Sc2CoGa (space group Fm-3m); r²SCAN (remark: not the ground state); DOS within ~0.2 eV of EF 0.461 states/eV per atom; average vF 4.293 10⁵ m/s; spin polarization near the Fermi level 8.52 %
In₂AsSb (space group C2/m), (100) facet, d_slab = 13.5 Å; GGA-PBEsol; DOS within ~0.2 eV of EF 0.533 states/eV per atom
CrAl₃ (space group P6₃/mmc), (0001) facet, d_slab = 4.5 Å; LDA; DOS within ~0.2 eV of EF 0.480 states/eV per atom; maximum local spin moment 0.000 μ_B
AuCu2Sn3 (space group R-3), (11-20) surface, 3.6 Å film; HSE; DOS within ~0.2 eV of EF 0.497 states/eV per atom
YAu (space group Cmcm), (100) facet, d_slab = 5.5 Å; GGA-PBEsol; DOS within ~0.2 eV of EF 0.742 states/eV per atom
PtPdTe3S (space group P3m1); rVV10 (remark: doubtful: the average over energy may be far from the value at the Fermi level itself, and can even change the other way); DOS within ~0.2 eV of EF 0.514 states/eV per atom
Y₂RhSi₂ (space group P4/mbm); OFR2; DOS within ~0.2 eV of EF 0.505 states/eV per atom
YPtAg2 (space group I4/mmm), (100) surface, 6.0 Å film; GGA-PBEsol; DOS within ~0.2 eV of EF 0.576 states/eV per atom
Pt₂CuGa (space group I4/mmm), (100) facet, d_slab = 4.0 Å; HSE (remark: doubtful); DOS within ~0.2 eV of EF 0.341 states/eV per atom
UIrSi3 (space group I4mm), (100) surface, 8.2 Å film; MS-PBEl; DOS within ~0.2 eV of EF 0.928 states/eV per atom; spin polarization near the Fermi level 67.06 %; maximum local spin moment 2.376 μ_B
SrHg2In2 (space group I4/mmm), (100) surface, 6.9 Å film; GGA-PBEsol (remark: doubtful); DOS within ~0.2 eV of EF 0.654 states/eV per atom
Zr₄AuIn₃ (space group P4/mmm); r2SCAN+D3(BJ); DOS within ~0.2 eV of EF 0.631 states/eV per atom
IrNiSi (space group P4/nmm); r2SCAN+rVV10; DOS within ~0.2 eV of EF 0.772 states/eV per atom
BaSr₃Zn₂ (space group C2/m), (110) facet, d_slab = 12.8 Å; r²SCAN; DOS within ~0.2 eV of EF 1.168 states/eV per atom
Mg₂YPd (space group Cmcm), (001) facet, d_slab = 16.5 Å; GGA-PBEsol; DOS within ~0.2 eV of EF 0.506 states/eV per atom
PtAuAg2 (space group C2/m), (010) surface, 5.6 Å film; LDA; DOS within ~0.2 eV of EF 0.342 states/eV per atom